* ZnSiO3 in Cm: DFT-HSE06 theoretical band gap 2.8 eV
* MgZn3O4 in P3m1, (11-20) slab, 6.5 Å slab: DFT-PBEsol nearest-neighbor distance averaged over all atoms 1.904 Å, slab thickness between the outermost nuclei 4.949 Å, shortest nearest-neighbor distance 1.855 Å